Computed values

r2SCAN+rVV10 run on chromium telluride (CrTe5) [P2/m, No. 10] finished: absolute value of the spin moment μS at the Cr site (SOC included) = 3.08 μ_B, absolute value of the spin moment μS at the Te site (SOC included) = 0.11 μ_B
r2SCAN run on manganese nickel antimonide (MnNi14Sb) [P4/mmm, No. 123] finished: absolute value of the spin moment μS at the Mn site (SOC included) = 3.63 μ_B, net spin magnetisation including spin-orbit coupling = 11.59 μB per formula unit